Formula & Space group & Theory & Result \\
\hline
La$_5$Y$_3$S$_8$ & R$\bar{3}$m, rhombohedral & r²SCAN & interband ε$_2$ at 3 eV 1.7; interband ε$_2$ at 5 eV 3.9 \\
Ti$_9$ZnIn$_2$ & P4/mmm, tetragonal & r²SCAN & interband ε$_2$ at 3 eV 15; interband ε$_2$ at 5 eV 6.0 \\
Ca$_3$Ni$_3$Ge & Cmcm, orthorhombic & r²SCAN & interband ε$_2$ at 3 eV 8.6; interband ε$_2$ at 5 eV 3.9 \\
HfNbMnFe & F$\bar{4}$3m, cubic & r²SCAN & interband ε$_2$ at 3 eV 27; interband ε$_2$ at 5 eV 11 \\
Ta$_2$Ga$_3$Al$_4$ & C2/m, monoclinic & r²SCAN & interband ε$_2$ at 0.5 eV 34; interband ε$_2$ at 0.75 eV 30; interband ε$_2$ at 1 eV 19; interband ε$_2$ at 1.25 eV 16; interband ε$_2$ at 1.5 eV 22; interband ε$_2$ at 2 eV 28 \\
Ta$_2$Co$_2$Pd & P4/mbm, tetragonal & r²SCAN & interband ε$_2$ at 0.5 eV 51; interband ε$_2$ at 0.75 eV 52; interband ε$_2$ at 1 eV 39; interband ε$_2$ at 1.25 eV 32; interband ε$_2$ at 1.5 eV 26; interband ε$_2$ at 2 eV 24 \\
Y6Ni2Ag & Immm & r²SCAN & interband ε$_2$ at 3 eV 11; interband ε$_2$ at 5 eV 4.7 \\
TiNb$_2$Ge$_2$ & P4/mbm, tetragonal & r²SCAN & interband ε$_2$ at 3 eV 17; interband ε$_2$ at 5 eV 12 \\
Y$_5$Rh$_4$Sn & P4/mmm, tetragonal & r²SCAN & interband ε$_2$ at 0.5 eV 70; interband ε$_2$ at 0.75 eV 56; interband ε$_2$ at 1 eV 39; interband ε$_2$ at 1.25 eV 26; interband ε$_2$ at 1.5 eV 19; interband ε$_2$ at 2 eV 11 \\
Sr2FeSnO6 & P4/mmm & r2SCAN+U & interband ε$_2$ at 0.5 eV 0.31; interband ε$_2$ at 0.75 eV 1.5; interband ε$_2$ at 1 eV 3.6; interband ε$_2$ at 1.25 eV 2.8; interband ε$_2$ at 1.5 eV 2.9; interband ε$_2$ at 2 eV 1.7 \\
HfNb$_5$ & Cmmm, orthorhombic & r²SCAN & interband ε$_2$ at 3 eV 17; interband ε$_2$ at 5 eV 16 \\
Zr2Pd2Ag2InAl & P-4m2 & r²SCAN & interband ε$_2$ at 3 eV 11; interband ε$_2$ at 5 eV 12 \\
Ru4Al3B2 & P4/mmm & r²SCAN & interband ε$_2$ at 3 eV 15; interband ε$_2$ at 5 eV 11 \\
CuPd$_2$PtO$_6$ & Cmmm, orthorhombic & r2SCAN+U & interband ε$_2$ at 3 eV 14; interband ε$_2$ at 5 eV 4.2 \\
V6GaAs & Pm-3 & r²SCAN & interband ε$_2$ at 0.5 eV 73; interband ε$_2$ at 0.75 eV 46; interband ε$_2$ at 1 eV 40; interband ε$_2$ at 1.25 eV 42; interband ε$_2$ at 1.5 eV 37; interband ε$_2$ at 2 eV 32 \\
BaRh$_4$As$_2$ & P4$_2$/mnm, tetragonal & r²SCAN & interband ε$_2$ at 0.5 eV 44; interband ε$_2$ at 0.75 eV 39; interband ε$_2$ at 1 eV 37; interband ε$_2$ at 1.25 eV 36; interband ε$_2$ at 1.5 eV 36; interband ε$_2$ at 2 eV 23 \\